Simulation summary

crystal & space group & system & functional & remark & result \\
\hline
SrRuZn & P-6m2 & - & DFT (PBEsol) & doubtful & direction-averaged Drude plasma frequency 3.959 eV; unscreened plasma energy in the basal plane 3.922 eV \\
TiAl2Si & I-4m2 & on the lattice of ZrAl2Si & r2SCAN meta-GGA & doubtful & direction-averaged Drude plasma frequency 2.000 eV; intraband plasma frequency ωp (E ∥ c) 1.597 eV; directionally averaged resistivity–mean free path product 40.74 10⁻¹⁶ Ω m²; product of resistivity and electron mean free path along the c direction 54.95 10⁻¹⁶ Ω m² \\
LaNiAl & No. 12 & - & DFT (PBEsol) & doubtful & direction-averaged Drude plasma frequency 3.088 eV \\
Cu2AgAl3 & No. 123 & - & DFT (PBEsol) & - & direction-averaged Drude plasma frequency 7.624 eV; unscreened plasma energy in the basal plane 7.452 eV; directionally averaged resistivity–mean free path product 8.493 10⁻¹⁶ Ω m²; (ρλ)_ab 8.921 10⁻¹⁶ Ω m² \\